- cubic Sc₂O₃, complex of substitutional Al on the Sc site and substitutional F on the O site (Al_Sc–F_O), charge -1, on the Sc site with 6 O at 2.12 Å, atom: Sc with 5 O at 2.06 to 2.31 Å and 1 F at 2.19 Å, 2.2 Å from the defect: r2SCAN ΔSCF (remark: such values missed their lab check, which had only other elements) ΔEB(Sc 2p) relative to the same site in the perfect lattice -1.98 eV, Sc 2p BE shift referenced to the mean over Sc sites in the pristine host -2.01 eV, initial-state Sc 2p binding-energy shift with respect to the corresponding site in the pristine crystal -0.67 eV, final-state relaxation contribution to the Sc 2p BE shift from the perfect-lattice value at the same site -1.31 eV